Calculations on cubic GaMn (P213, #198) with r²SCAN yield a net magnetic moment μ of 1.59 μ_B/atom.

With rev-vdW-DF2+SOC, we obtain for orthorhombic Mn2S4Sn (Cmmm, #65) ([010]–[100] shear strain: +1.5%) a net magnetic moment μ of 0.00 μ_B/atom.

Calculations on TiWS2Te2 (P-6m2) with rVV10 yield a net magnetic moment μ of 0.03 μ_B/atom.

With PBEsol, we obtain for cubic Pd3V (Pm-3m, #221) a net magnetic moment μ of 0.30 μ_B/atom.

With PBEsol, we obtain for cubic FeMnSn2 (Fm-3m, #225) a net magnetic moment μ of 1.06 μ_B/atom.

With PBEsol, we obtain for rhombohedral BiCaFeHfO6 (R3, #146) (remark: not the ground state) a net magnetic moment μ of 0.50 μ_B/atom.

Calculations on rhombohedral CrF6Y (R-3, #148) (under biaxial strain of -3% in the (0001) plane) with WC yield a net magnetic moment μ of 0.38 μ_B/atom.

With revTPSS, we obtain for tetragonal AlCo2Ni (P4/mmm, #123) (at a pressure of 6 GPa) a net magnetic moment μ of 0.73 μ_B/atom.

With LDA, we obtain for ZrMnAu4 (C2/m) a net magnetic moment μ of 0.70 μ_B/atom.

Calculations on LaPdMnGe2 (I-4m2) with PBEsol yield a net magnetic moment μ of 0.73 μ_B/atom.

With HSE06, we obtain for tetragonal MnNaSe2 (I-4m2, #119) a net magnetic moment μ of 1.00 μ_B/atom.

Calculations on hexagonal CoMo3Rh2 (P-6m2, #187) with mBEEF yield a net magnetic moment μ of 0.16 μ_B/atom.